Within PBEsol, Pd_V⁰ (next to 8 Pd and 4 V) in monoclinic V₅Pd₇ (C2/m) (36-atom simulation cell) is found to have an average DOS within approximately ±0.4 eV of the Fermi level of 0.971 states/eV per atom, a spin polarisation near the Fermi level of 0.68 %, a total magnetic moment per cell of 0.931 Bohr magnetons and a maximum atom-resolved spin moment of 0.310 Bohr magnetons. Within LDA, Nb4W2SiGe3 (Amm2) is found to have an average DOS within approximately ±0.4 eV of the Fermi level of 0.606 states/eV per atom and a ΔE_mix vs. P4/mbm Nb₂WSi₂ and P4/mbm Nb₂WGe₂ of 0.316 meV/atom.